{"formula": "Tl3InBr4", "sg": "I4/mmm", "xc": "r2SCAN+rVV10", "calculated min. direct gap (incl. SOC) [eV]": 1.34}